K<sub>2</sub>NiCl<sub>6</sub> (Fm-3m, no. 225); r²SCAN+rVV10; E<sub>form</sub>: -1.29 eV per atom
Y<sub>2</sub>BiO<sub>3</sub>Br<sub>3</sub> (C2/m, no. 12); DFT (r2SCAN); E<sub>form</sub>: -2.57 eV per atom
ScRu<sub>2</sub>Pd<sub>2</sub>Al<sub>3</sub> (R3m, no. 160); DFT (r2SCAN); E<sub>form</sub>: -0.85 eV per atom
TiNbCo (Fmmm, no. 69); DFT (PBE); E<sub>form</sub>: -0.23 eV per atom
LiCeMg (P6<sub>3</sub>/mmc, no. 194); DFT (PBE); E<sub>form</sub>: 0.07 eV per atom
YCo<sub>5</sub> (Cmmm, no. 65); DFT (r2SCAN); E<sub>form</sub>: -0.08 eV per atom
MnOF2 (C2/c); r²SCAN+U; E<sub>form</sub>: -2.12 eV per atom
Ba<sub>5</sub>Al<sub>5</sub>Pb (P-6m2, no. 187); DFT (r2SCAN); E<sub>form</sub>: -0.44 eV per atom
Rb<sub>2</sub>PtSb<sub>2</sub> (Cmcm, no. 63); DFT (PBE); E<sub>form</sub>: -0.46 eV per atom
Ti2MnH6 (Fm-3m); DFT (r2SCAN); E<sub>form</sub>: -0.28 eV per atom
KCrCl<sub>3</sub> (P2<sub>1</sub>/c, no. 14); r²SCAN+U+rVV10; E<sub>form</sub>: -1.75 eV per atom; vs observed: KCrCl3 (phase not stated): formation enthalpy -203.7 kcal/mol
CrF<sub>3</sub> (R-3c, no. 167); DFT (r2SCAN); E<sub>form</sub>: -3.10 eV per atom; vs observed: formation enthalpy -1173 kJ/mol (298 K)
C4N4Te4 (C2/m); HSE06+D3; E<sub>form</sub>: 0.62 eV per atom
PbB<sub>4</sub>O<sub>7</sub> (Pmn2<sub>1</sub>, no. 31); hybrid DFT (HSE06); E<sub>form</sub>: -2.33 eV per atom; vs observed: formation enthalpy -2858 kJ/mol, or -2.468 eV/atom (298 K)
K2CuCrF6 (Fm-3m); r²SCAN+rVV10; E<sub>form</sub>: -2.79 eV per atom
Mo<sub>5</sub>RuH<sub>5</sub> (P3m1, no. 156); DFT (r2SCAN); E<sub>form</sub>: 0.01 eV per atom
Hf<sub>5</sub>NiOs<sub>4</sub> (Cmcm, no. 63); DFT (r2SCAN); E<sub>form</sub>: -0.69 eV per atom
Li<sub>2</sub>CuN (Pbcm, no. 57); hybrid DFT (HSE06); E<sub>form</sub>: -0.26 eV per atom
ErPtIn (P-62m, no. 189); DFT (PBE); E<sub>form</sub>: -0.99 eV per atom
MnOF (I4<sub>1</sub>/a, no. 88); DFT (r2SCAN); E<sub>form</sub>: -2.41 eV per atom
Cs<sub>3</sub>Co<sub>2</sub>O<sub>5</sub> (P2<sub>1</sub>, no. 4); r²SCAN+U; E<sub>form</sub>: -1.37 eV per atom
Pd<sub>2</sub>BeAl (P2<sub>1</sub>, no. 4); DFT (r2SCAN); E<sub>form</sub>: -0.66 eV per atom
CaLa2MgAl2 (Cmmm); DFT (PBE); E<sub>form</sub>: -0.23 eV per atom
YBiTe<sub>3</sub> (R3m, no. 160); r²SCAN+rVV10; E<sub>form</sub>: -0.95 eV per atom